Calculations on BAs (F4̄3m, No. 216) (tensile loading in the [210] direction, uniaxial stress state) with DFT-r2SCAN (remark: not checked against measurements) yield an engineering tensile strain at the peak stress of 22.5 %.
With r2SCAN+rVV10 with HSE06 band edges, we obtain for substitutional iridium on the cadmium site in zinc-blende CdTe (F4̄3m, No. 216) a lowest stable charge of -1 e.
Calculations on a shorted capacitor of polar (Pca21) Hf0.5Zr0.5O2 (111) between Pt(111) electrodes (6 cation planes thick, ordered alloy, fcc Pt strained to fit the film, abrupt single-domain model, polarization counted from cubic fluorite, with 1/2 H added for each outermost cation at its top interface, at the top electrode) with PBEsol with a finer k-mesh on r2SCAN+rVV10 geometries (remark: the same calculation in r2SCAN+rVV10 missed its lab check; an electrode reconstructed; includes any change in the interface's bonding) yield a change in the electron barrier on polarization switching (pointing away from the electrode minus toward it) of -0.09 eV.
With r2SCAN+rVV10 on rescaled r2SCAN geometries, we obtain for the argon interstitial in Mo₃Si (Pm3̄n, No. 223) (Ar(g) → Ar at the minimum-energy site, neighbors: 3 Mo, 2 Si) (remark: not checked against measurements; the small cell strains the interstitial, raising its energy) a solution energy (without zero-point energy) of 13.75 eV and a solution energy (with zero-point energy from r2SCAN) of 13.82 eV.
Calculations on an O atom (in C11H10Co2O5; bonded to C; one of 3 alike) of the adsorbed product of the step CCTBA → CO* + C11H10Co2O5* (CCTBA dissociates at its Co-C bond) on pristine monoclinic HfO₂(1̄11) (areal coverage of 0.76 per square nanometer) with r2SCAN ΔSCF on r2SCAN+rVV10 geometries (remark: not checked against measurements; the product may have lower forms; less sure, as electrons probably drifted into a level that the hole pulls down) yield a core-level O 1s binding-energy shift (relative to O bonded to C in gaseous CCTBA) of -0.61 eV and a final-state (screening) part of the O 1s shift (relative to O bonded to C in gaseous CCTBA) of -0.87 eV.
Calculations on a Ga atom (bonded to 5 O; 2.71 Å from the defect) at interstitial H (charge +1; as a hydroxyl; nearest metals Ga at 2.7 Å, Ga at 2.7 Å, In at 2.8 Å, In at 2.8 Å and In at 3.0 Å) in amorphous In-Ga-Zn oxide (In:Ga:Zn = 4:1:1) with LAK on r2SCAN geometries (remark: such values missed their lab check; a learned potential made the glass; the sign means little, as η is near 1) yield a quadrupole coupling C_Q of ⁷¹Ga of 12.8 MHz.
Calculations on substitutional manganese on the silicon site in zinc-blende SiC (3C polytype, charge 0, spin 3/2, about Cs symmetry, nucleus: Si with 4 C at 1.88 to 1.89 Å, 3.09 Å from the atom with the most spin, mean of 2 alike, the higher in isotropic coupling's size of 2 such) with DFT-HSE06 yield a net spin on the atom (in its Voronoi cell) of 0.009 electrons, a net s spin on the atom (in its PAW sphere) of 0.004 electrons, a net p spin on the atom (in its PAW sphere) of 0.007 electrons and a net d spin on the atom (in its PAW sphere) of -0.003 electrons.
Calculations on a C dangling bond with three Si neighbors and an added Cl atom near the 4H-SiC(0001)/Al₂O₃ interface (4H-SiC(0001̄) C-face/Al₂O₃, interface no. 2, 1.1 Å on the semiconductor side) with DFT-HSE06 (remark: one site in one model; a lower structure may be missing; the passivant also bonds to other atoms; the passivant doesn't stay bonded at the defect; the defect moves or rebonds away from this site; its depth differs with its charge; this method missed its lab check) yield a transition level above valence band of 4H-SiC (0/-1) of 0.60 eV.
Calculations on polar o-Hf₀.₅Zr₀.₅O₂ co-doped on the cation sublattice with Ga (3.12%) and P (3.12%) (fully relaxed (zero stress), one Hf₁₅Zr₁₅GaPO₆₄ SQS realization, single ferroelectric domain, Voigt axes 1 ∥ long lattice vector and 3 ∥ P counted from fluorite) with r2SCAN+rVV10 yield a clamped-ion piezoelectric constant e33 of 0.57 C/m², an internal-strain part of the piezoelectric constant e33 of -2.11 C/m² and a clamped-ion elastic constant C33 of 439 GPa.
Calculations on oxygen vacancy near the HfO₂/Si(001) interface (6.5 Å into the amorphous HfO2 from interface 1, the upper (001) face of Si against HfO2, total charge +2, reaction: H in the O vacancy + H on a nearby anion → the vacancy + H2) with HISS (remark: one path at one site in one model; the H2 is bound to the site; a doubtful saddle; no saddle lies above both ends; not checked against measurements) yield a forward barrier of 1.18 eV.
Calculations on the reactant complex of the gas-phase ligand exchange NiCl2 + SiH3N(CH3)2 → Ni(N(CH3)2)Cl + SiH3Cl (on the triplet surface) with r2SCAN-D4//ωB97X-D3(BJ) (remark: not checked against measurements) yield an enthalpy at 298 K relative to the separated reactants of -117.9 kJ/mol.
With PBE0-D4//rev-vdW-DF2, we obtain for solid Co(C19H29Si) (C19H29Si has SMILES CC1=C(C)C(C[Si]([c-]2cccc2)(C(C)C)C(C)C)=C1C) (P21/c molecular crystal with 4 formula units in the primitive unit cell) (remark: the same calculation in rev-vdW-DF2 missed its lab check on differences between like compounds) a static sublimation energy (no vibrations) of 100.9 kJ/mol, a sublimation enthalpy at 298 K (estimated as the static energy minus 2RT) of 96.0 kJ/mol and a D4 dispersion part of the static sublimation energy of 116.2 kJ/mol.